Calculated properties

Within RPBE//r2SCAN+rVV10, the etch step (*Si)2SiBr2 + HBr(g) → (*Si)SiBr3 + *SiH (HBr breaking the Si-Si back bond; once the site has reacted with 1 HBr) on Si(111), with one H on each top Si atom (1.15 nm² cell) (remark: not checked against measurements; other bonds change too) is found to have a reaction energy (from the separated reactants to the product) of 1.57 eV.
Within RPBE//rev-vdW-DF2, the transfer of one oxygen atom from HCHO* to the surface, leaving CH2*, on Rh(111) initially covered with 1.9 Cp rings/nm² (surface cell area 1.57 nm²) (remark: not checked against measurements) is found to have a reaction energy (each species adsorbed separately) of -0.14 eV.